Computed values

crystal  space group  case  method  remark  surface formation energy [J m⁻²]
BiZrO4  P2/c  (001) surface  r²SCAN  may be polar  0.74
Fe2Pd6Cu  Fmmm, #69  (1 3 3) surface  r²SCAN  -  1.61
Ti2SiAs3  P-4m2, #115  (1 1 0) surface  r²SCAN  -  1.09
bismuth copper selenium oxide  P4/nmm, #129  (2 0 1) surface  r²SCAN  -  0.49